Computed values

Task: estimate the r2SCAN meta-GGA result for a Ga atom (neighbours O at 1.82, 1.83 and 1.87 Å; H at 1.62 Å; nearest metal Ga at 3.05 Å; 1.62 Å from the defect) at an O vacancy holding one H (charge -1; as H on metal; the missing O was bonded to 1 In, 1 Ga and 1 Zn; nearest metals Ga at 1.8 Å, Zn at 1.9 Å, In at 2.6 Å, Ga at 2.8 Å and Ga at 3.4 Å) in amorphous InGaZnO4 with a low mass density of 5.53 g cm⁻³ (remark: not checked against measurements; a learned potential made the glass; metals trap two of the electrons, and in HSE06 such forms are almost never as stable as charge +1; without the cell's charged background, about 0.2 eV higher per unit of positive charge; with the core hole its sign may differ).
Answer: initial-state Ga 1s core-level binding energy shift relative to the Ga average in the defect-free film 0.96 eV and Ga 1s BE shift (initial state only, same atom, defective minus pristine) 0.63 eV

Q: What does transition-state theory on r²SCAN+rVV10 give for the reaction [C2H6N]* + Mo(PhEt)2 → [C2H6N]Mo(PhEt)* + PhEt (Mo(PhEt)2 = bis(ethylbenzene)molybdenum) at a full inhibitor layer of bis(dimethylamino)dimethylsilane (bound by SiMe2(NMe2)2 → SiC4H12N* + C2H6N*; 1.1 per nm²), less one molecule per cell, on clean (100)-oriented TiN surface (A = 1.78 nm², P = 10 Pa) (remark: not checked against measurements; from a constrained structure, not a true saddle; its electronic state is in doubt; the true top may be higher; with estimated vibrations)?
A: The log10 A (s⁻¹), reaction from the adsorbed state, 250 °C is 13.1 and the log10 of the rate constant from the adsorbed state in s⁻¹ at 250 °C is -8.1.